Vacancy-mediated cobalt diffusion in Ni2Al3 in No. 164 (on Al's site, paired with a vacancy of Al) was studied in PBEsol on r2SCAN geometries (remark: the same calculation in r2SCAN missed its lab check; an upper bound), where its Q at fixed vacancy concentration equals 0.68 eV.